Simulation summary

Cu2MgO3 [No. 59] by LDA -> ΔE_f -1.40 eV per atom
GaSr3O [No. 221] by LDA (remark: without LO-TO splitting) -> highest-frequency Γ mode without LO–TO splitting 275 cm⁻¹
Hf2MoAg [P4/mmm] by HSE06 (remark: without LO-TO splitting) -> highest-frequency Γ mode without LO–TO splitting 209 cm⁻¹
PdB [No. 139] by HSE06 -> calculated bandgap energy 0.00 eV
HgCdS2 [No. 122] by MACE-MPA-0+D3(BJ) (machine-learned potential) -> ΔE_f -0.44 eV per atom
Co4NiNb [No. 216] by r²SCAN -> density of states within about 0.2 eV of the Fermi energy 1.147 states/eV per atom, spin polarization ratio near the Fermi energy -58.18 %, maximum local spin moment 1.781 μB
ZnMg2O3 [No. 71], +1.2% shear strain between [010] and [100] by HSE06+BSE -> n at 589 nm including e–h interaction 1.962
Sr2Au2BiSb [P-4m2] by LDA -> density of states within about 0.4 eV of the Fermi energy 0.121 states/eV per atom
Sc2TeSeH2 [P-6m2] by LDA -> average volume per atom 14.2 Å³/atom
AlPdLa [No. 187], on the lattice of LaPdGa by BEEF-vdW -> density of states within about 0.2 eV of the Fermi energy 0.911 states/eV per atom, mean Fermi speed 4.032 10⁵ m/s
NbYSi [No. 129] by HSE06 -> density of states within about 0.2 eV of the Fermi energy 0.894 states/eV per atom
RhAgS2 [No. 156] by SOGGA -> average volume per atom 17.2 Å³/atom
AlCo3W2 [No. 65], -3.6% biaxial strain in the (001) plane by HSE06 (remark: without LO-TO splitting) -> highest-frequency Γ mode without LO–TO splitting 494 cm⁻¹
CaRbAt3 [No. 194] by r²SCAN -> mean clamped-ion dielectric constant 3.510, zero-frequency electronic refractive index (directional average) 1.874, Δn (n_e − n_o) 0.001
Cd2Mg2SSe2Te [No. 38] by HSE06 -> ΔE_f -1.00 eV per atom
Mn5Pt [Cmmm] by PBEsol (remark: doubtful; without LO-TO splitting) -> highest-frequency Γ mode without LO–TO splitting 275 cm⁻¹